Calculated properties

r2SCAN gives Re_W–N_Se in 2H-WSe₂ (space group No. 194) (2H polytype, at the measured lattice, charge 0, atom: N with 2 W at 2.02 Å and 1 Re at 2.03 Å, part of the defect) a Bader charge of N (ground state) of -1.18 e.

rev-vdW-DF2 gives the reaction Rh(CH2CHCHCH2)(Cp)* → Rh(CH2CHCHCH2)* + (Cp)* on Rh(211) precovered with 11.2 H per nm² (supercell area of 1.78 nm²) (remark: this method missed its lab check on clean surfaces' barriers) an activation barrier from the adsorbed reactant of 0.32 eV and an energy of the transition state relative to the gas-phase reactant of -2.52 eV.

r2SCAN+rVV10 gives the reaction CH3Cl(g) → CH3* + Cl* (dissociative adsorption) at two neighbouring atoms of a step's edge (bare C and bare C) on H-precovered 4H-SiC(0001) surface with bilayer steps, bare only where the reaction needs open sites (2.62 nm² supercell) (remark: not checked against measurements) an adsorption energy before reaction (negative if bound) of -0.26 eV and a reaction energy (from the separated reactants to the product) of -2.64 eV.

PW6B95-D3(BJ)//ωB97X-D3(BJ) predicts that the gas-phase reaction Ru(C2H5)Cp(CO)2 + SiH3OH → Ru(OSiH3)Cp(CO)2 + C2H6 (second reactant: a molecular model of a lone silanol, in its smallest model; surface modeled: silica) (remark: not checked against measurements) has a transition-state enthalpy at 298 K (relative to the separated reactants, singlet path, step 1 of 2) of 150.9 kJ/mol.

rev-vdW-DF2 gives bond scission in HCOOH* to give HCO* and OH* on Mo(321) with a pre-existing N(CH₃)₂ adlayer of density 3.6 nm⁻² (supercell area of 1.11 nm²) (remark: this method missed its lab check on clean surfaces' barriers; only an estimate, as no saddle converged) an activation barrier from the adsorbed reactant of 0.13 eV, a reverse activation barrier from the separately adsorbed products of 1.80 eV and an energy of the transition state less that on the clean surface, both relative to the gas of 0.17 eV.

PBE0-D3(BJ) on r2SCAN+rVV10 geometries gives one NO molecule in densified amorphous SiO2 (at one cell's bottleneck, in a ring of 10 Si and 10 O atoms, centred 2.04 Å from the nearest atom of the undisturbed glass, closest contact N to O 2.23 Å) (remark: not checked against measurements; the glass is a bond-switching model; the search can miss sites where the gas takes an electron or reacts) a barrier to permeation (highest point of the easiest path through the glass, relative to the free gas) of 1.72 eV and a barrier to diffusion (highest point of the easiest path through the glass, relative to the lowest site) of 1.74 eV.

HISS predicts that V_O near the a-SiO₂/β-Ga₂O₃(010) interface (0.9 Å into β-Ga₂O₃ from interface 1, site bonded to 3 Ga) (remark: one site in one model; the same calculation in HSE06 missed its lab check) has an effective correlation energy U (charge +1) of -0.48 eV.

r2SCAN gives TiAl₃ (space group No. 139) (D022 structure, shear on the (001) plane in the [110] direction, remaining stresses relaxed to zero) a strain normal to the plane (at 1.4% shear strain) of 0.0 %, a strain normal to the plane (at 3.5% shear strain) of 0.1 %, a strain normal to the plane (at 7% shear strain) of 0.4 %, a strain normal to the plane (at 10.5% shear strain) of 1.0 %, a strain normal to the plane (at 14% shear strain) of 1.7 % and a strain normal to the plane (at 17.5% shear strain) of 2.5 %.

r2SCAN+rVV10 on rescaled rev-vdW-DF2 geometries gives P diffusion from a deeper to a shallower site at Si/Ti-terminated TiSi(210) (axes b < c < a, 1.0 P atoms/nm², from its most stable site up to 2.15 Å deep to that on the surface) (remark: not checked against measurements; metastable, as a structure with a displaced host atom lies over 1 eV lower; a lower route may have been missed; the saddle leads to a state with a displaced host atom; not the effective barrier, as the route passes a lower minimum that would trap the atom) an energy of the saddle point relative to the starting site (without zero-point energy) of 0.21 eV.

r2SCAN+rVV10 gives beryllium- and germanium-codoped wurtzite GaN, with 16.7% and 16.7% of cation sites occupied, respectively (zero pressure, single Ga₃₂Be₈Ge₈N₄₈ SQS realization, uniform (no nucleation or domain walls) switching through the layered hexagonal structure) a volume per cation site (at the transition state) of 21.30 Å³, a c/a ratio (at the transition state) of 1.495 and a calculated band gap (at the transition state) of 1.39 eV.

r2SCAN predicts that Si_Al–C_O in α-Al₂O₃ (charge +2, C1 symmetry, atom: the defect's Si, with 5 O and 1 C as neighbours) has a single-atom (Einstein) wavenumber (stiffest axis, with all other atoms held) of 610 cm-1, a single-atom (Einstein) wavenumber (middle axis, with all other atoms held) of 507 cm-1 and a single-atom (Einstein) wavenumber (softest axis, with all other atoms held) of 456 cm-1.

LAK on r2SCAN geometries predicts that an O atom (bonded to 3 In; 2.75 Å from the defect) at an O vacancy holding two H (charge 0; as two H on metals; the missing O was bonded to 2 In and 1 Ga; nearest metals Ga at 1.9 Å, In at 2.0 Å, In at 2.1 Å, In at 3.4 Å and In at 3.8 Å) in a-In-Ga-O (cation ratio In:Ga = 2:1) (remark: such values missed their lab check; a learned potential made the glass; the structure isn't a minimum in HSE06; includes a lasting rearrangement of the glass) has a quadrupole coupling C_Q of ¹⁷O of 3.32 MHz.